Computed values

Q: What does PBE give for Pb$_2$Ge$_3$O$_8$ in C2/m?
A: The theoretical band gap is 2.98 eV.